DFT results

Compound, Symmetry, System, Theory, Result
tetragonal BaMgAl, I4/mmm, -, PET-OMAD-S (machine-learned potential), lowest optical phonon at the zone centre (negative if imaginary) 64.27 cm⁻¹
MgCd5S2Te4, P3m1, -, GGA-PBEsol, lowest optical phonon at the zone centre (negative if imaginary) 19.05 cm⁻¹; mean lattice thermal conductivity at 300 K 2.780 W/(m K); lattice thermal conductivity across the c axis at 300 K 3.120 W/(m K); mean lattice thermal conductivity at 300 K with a single isotope of each element 2.812 W/(m K)
rhombohedral Al7P6As, R3m, -, GGA-PBEsol, lowest optical phonon at the zone centre (negative if imaginary) 49.95 cm⁻¹; mean electronic relative permittivity 8.463; mean lattice thermal conductivity at 300 K 43.65 W/(m K); lattice thermal conductivity across the c axis at 300 K 51.49 W/(m K); lattice thermal conductivity along the c axis at 300 K 27.96 W/(m K); mean lattice thermal conductivity at 300 K with a single isotope of each element 43.65 W/(m K)
Pb3SnS4, R-3m, at 8 GPa, r²SCAN, lowest optical phonon at the zone centre (negative if imaginary) 49.11 cm⁻¹
tetragonal Ta2AuAl, P4/mmm, -, HSEsol, lowest optical phonon at the zone centre (negative if imaginary) 93.70 cm⁻¹
orthorhombic Nb3W2Mo, Amm2, -, PET-OMat-S (machine-learned potential), lowest optical phonon at the zone centre (negative if imaginary) 137.3 cm⁻¹
rhombohedral CaHgI2, R-3m, -, r²SCAN, lowest optical phonon at the zone centre (negative if imaginary) 16.77 cm⁻¹; mean electronic relative permittivity 3.592; long-wavelength refractive index (mean over directions) 1.895; birefringence (extraordinary less ordinary index) -0.001
SiSn, P63mc, +1% biaxial strain in the (0001) plane, PET-OMAD-S (machine-learned potential), lowest optical phonon at the zone centre (negative if imaginary) 27.21 cm⁻¹